- Co (cobalt) (#225), spins ferromagnetic: DFT-PBEsol magnetic moment per atom 1.63 μB per atom [experimental value: Co (fcc, Fm-3m): saturation moment per atom 1.74 μB (saturation magnetization)]
- La2NiHfO6 (#123): DFT-PBE (remark: doubtful: it includes the strain energy of another functional's geometry) ΔEf -2.81 eV per atom